DFT results

In₂GaTeSe₂ (P3m1, No. 156) (uniaxial strain ε = -0.8% along [112̄0]) was studied in rVV10, where its energy relative to the unstrained cell equals 0.320 meV/atom and its uniaxial stress, positive in tension equals -0.415 GPa.